Simulation summary

chalcopyrite Ga2AsP (I-42d); r²SCANh; volume: 21.3 A^3/atom
Bi2NiMnO6 (R-3); r²SCAN+U; volume: 11.8 A^3/atom
Al₄Ba₃ (I4/mmm, tetragonal); r2SCAN; volume: 34.3 A^3/atom
AlBiF₆ (P4₁22, tetragonal); PBE0; volume: 20.7 A^3/atom